Computed values

* α-quartz silica [P3221], aluminum–vacancy defect pair (Al(Si)–V(O)), charge 0, spin 1/2, about C1 symmetry, nucleus: O with 1 Si at 1.60 Å and 1 Al at 1.68 Å, 3.35 Å from the atom with the most spin: HSE06 hybrid DFT (remark: this charge is never the stable one) Fermi contact hyperfine coupling a_iso of ¹⁷O -22.7 MHz, ¹⁷O anisotropic hfi parameter (A∥ − a)/2 -4.94 MHz, ¹⁷O quadrupolar coupling constant CQ -3.74 MHz, quadrupolar asymmetry parameter ηQ 0.06, net unpaired spin inside the atomic Voronoi polyhedron 0.033 electrons, net s-electron spin within the atom's projector augmented-wave sphere 0.003 electrons
* wurtzite zinc oxide, carbon on the oxygen site (C(O)), charge -1, spin 1/2, about C1 symmetry, nucleus: O with 4 Zn at 1.95 to 2.03 Å, 3.22 Å from the atom with the most spin: HSE06 hybrid DFT Fermi contact hyperfine coupling a_iso of ¹⁷O -16.1 MHz, ¹⁷O anisotropic hfi parameter (A∥ − a)/2 -4.32 MHz, ¹⁷O quadrupolar coupling constant CQ 0.54 MHz, quadrupolar asymmetry parameter ηQ 0.66, net unpaired spin inside the atomic Voronoi polyhedron 0.025 electrons, net s-electron spin within the atom's projector augmented-wave sphere 0.002 electrons
* HfO2 [Pca21], C on O's site, charge +1, spin 1/2, on the O site with 4 Hf at a mean 2.18 Å, about C1 symmetry, nucleus: O with 4 Hf at 2.14 to 2.22 Å, 2.78 Å from the atom with the most spin: DD-PBE0 on HSE06 geometries (remark: the electron may be partly the host's own) Fermi contact hyperfine coupling a_iso of ¹⁷O -7.88 MHz, ¹⁷O anisotropic hfi parameter (A∥ − a)/2 -2.86 MHz, ¹⁷O quadrupolar coupling constant CQ -1.23 MHz, net unpaired spin inside the atomic Voronoi polyhedron 0.018 electrons
* α-alumina, nitrogen–vacancy defect pair (N(O)–V(Al)), charge -3, spin 1/2, about C1 symmetry, nucleus: O with 4 Al at 1.84 to 1.99 Å, 2.62 Å from the atom with the most spin: r²SCAN on HSE06 geometries (remark: in a test radical the isotropic part was over 25% off the all-electron value) Fermi contact hyperfine coupling a_iso of ¹⁷O -18.2 MHz, ¹⁷O anisotropic hfi parameter (A∥ − a)/2 -7.48 MHz